Formula	System	Method	Remark	¹¹⁵In C_Q [MHz]	Quadrupolar asymmetry
amorphous InGaZnO4	In atom (bonded to 6 O; 2.61 Å from the defect) at an O vacancy holding two H (charge +2; as one H on metal and a hydroxyl; the missing O was bonded to 2 Ga and 1 Zn; nearest metals Ga at 2.0 Å, Zn at 2.1 Å, Ga at 2.5 Å, Ga at 3.1 Å and In at 3.4 Å)	r2SCAN	such values missed their lab check, which had only other elements; a learned potential made the glass	-132	0.87